{"compound": "halite-type Ga0.75Sc0.25N with indium replacing 12.5% of the host cations", "system": "no applied stress, one SQS realization with cell contents Ga30Sc12In6N48", "method": "r²SCAN+rVV10", "effective coordination number of Ga": 5.8, "mean bond length of Ga [Å]": 2.137, "effective coordination number of Sc": 5.9, "mean bond length of Sc [Å]": 2.208, "effective coordination number of In": 5.9, "mean bond length of In [Å]": 2.240}